We ran r2SCAN+rVV10 on TaTe₃V in C2/m and found that its electric field gradient V_zz at Ta is -23.0 ×10²¹ V/m², its η_Q(Ta) is 0.44, its Ta quadrupolar coupling magnitude is 1760 MHz, its highest NQR transition frequency for Ta is 370 MHz, its electric field gradient V_zz at V is 3.27 ×10²¹ V/m² and its η_Q(V) is 0.48.
When AlHfNi₄ in F4̄3m is calculated with r2SCAN, the unscreened free-carrier plasma energy ħω_p is 3.25 eV, the lowest-energy plasmon is 16.59 eV, the plasmonic quality factor −ε_1/ε_2 at 633 nm is 0.07, the solar absorptance of an opaque sample is 39 %, the light transmittance τ_v of a 10 nm layer is 23 % and the mean imaginary part of the interband dielectric function from 800 to 2500 nm is 46.
We ran r2SCAN on AlF₆GaMg in P312 and found that its mean Bader basin volume V_Bader of Mg is 4.5 Å^3, its mean Bader basin volume V_Bader of Ga is 23.9 Å^3, its mean Bader basin volume V_Bader of Al is 3.0 Å^3 and its mean Bader basin volume V_Bader of F is 15.5 Å^3.
We ran r2SCAN on AgAlMgSc in F4̄3m and found that its ε″ (interband, 3 eV) is 13 and its ε″ (interband, 5 eV) is 8.1.
We ran r2SCAN on Cu₅In₂S₇ in C2 and found that its Fermi-level density of states is 0.58 per eV per atom.
When GeRuTb in Pnma is calculated with r2SCAN, the ω_p is 2.88 eV, the √⟨v_F²⟩ is 2.81 ×10⁵ m/s, the electrical resistivity times electron MFP is 18.3 ×10⁻¹⁶ Ω m², the min. plasma freq. is 2.09 eV, the maximum plasma energy ħω_p is 3.56 eV and the resistivity–mean free path product along the best axis is 13.1 ×10⁻¹⁶ Ω m².
When Cs3Sc3NpS8 in R-3m is calculated with r2SCAN+rVV10, the spacing between the uppermost valence band and the next one of like spin is 0.21 eV.
We ran r2SCAN on BBa₂Pd₆Zn in R3̄m and found that its volume-normalised absorption cross-section of a small spherical particle in water over 400–700 nm is 18 μm²/μm³ and its volume-normalised absorption cross-section of a small spherical particle in water over 700–1350 nm is 5.4 μm²/μm³.
We ran r2SCAN+rVV10 on wurtz-kesterite Ag₂CdS₄Sn and found that its mean Bader basin volume V_Bader of Ag is 22.4 Å^3, its mean Bader basin volume V_Bader of Cd is 20.3 Å^3, its mean Bader basin volume V_Bader of Sn is 18.6 Å^3 and its mean Bader basin volume V_Bader of S is 27.5 Å^3.
When FeLi₄O₆Te in C2 is calculated with r2SCAN+U, the magnetisation μ_0M is 0.41 T.
When La2FeCuC in P4/mmm is calculated with r2SCAN, the stiffness coefficient c11 is 161 GPa, the stiffness coefficient c12 is 40.0 GPa, the stiffness coefficient c13 is 23.4 GPa, the stiffness coefficient c33 is 215 GPa, the stiffness coefficient c44 is 22.0 GPa and the stiffness coefficient c66 is 27.1 GPa.
We ran r2SCAN shifted to the HSE06 gap on RaVS3 in Cmc21 and found that its theoretical absorption threshold measured from the band-gap energy is 0.05 eV, its threshold energy for direct absorption of 10 per micrometer is 2.20 eV, its direct contribution to the absorption coefficient at 589 nm is 5.1 per μm and its photovoltaic efficiency limit of a 0.5 μm film from direct optical transitions is 22.1 %.